Simulation summary

Ti3PtZn2 (space group No. 99) by r2SCAN -> formation energy -0.47 eV per atom
RuPd2NiGe2 (space group No. 115) by PBEsol -> product of resistivity and electron mean free path in the ab plane 9.803 10⁻¹⁶ Ω m², out-of-plane (c-axis) ρλ product 17.35 10⁻¹⁶ Ω m², Poisson's ratio (Hill) 0.392, longitudinal sound velocity v_l (polycrystalline) 4.915 km s⁻¹, isotropic aggregate V_S 2.074 km s⁻¹, elastic-constant Debye temperature T_D 288.9 K
ScNb2Si (space group No. 123) by PBEsol -> formation energy -0.30 eV per atom
Cs2Sn2Cl5I (space group No. 38), +2% (001) biaxial strain by PBEsol -> calculated energy gap 1.00 eV
In2AlP2As (space group No. 119), -1.6% (001) biaxial strain by r2SCAN -> unit-cell parameter a 4.047 angstrom, c lattice constant 17.77 angstrom, mass per unit volume 4.488 g cm⁻³, mean nearest-neighbor separation 2.478 angstrom, shortest In–neighbor distance in the first coordination shell 2.544 angstrom, longest In–neighbour distance in the first coordination sphere 2.593 angstrom
ScCu2 (space group P6/mmm) by MACE-MPA-0 (machine-learned potential) -> formation energy -0.20 eV per atom
Pb3HgS2Te2 (space group No. 156) by OFR2 -> mean atomic volume 35.6 Å³ per atom
Rb2ScCl5 (space group No. 123) by PBEsol -> formation energy -2.14 eV per atom